## amorphous HfO2 with 6.7 OH per nm², reaction [C6H5FN]* + HfCl4 → Cl* + [C6H5FN]HfCl3 at a full inhibitor layer of FC6H4NH2 (bound by FC6H4NH2 + OH* → C6H5NF* + H2O; 3.3 per nm²), 1.19 nm² cell
optB88-vdW//r2SCAN+rVV10 results
remark: not checked against measurements; one patch of a glass that a learned potential made
ΔE_rxn (separated reactants → separated products): 0.14 eV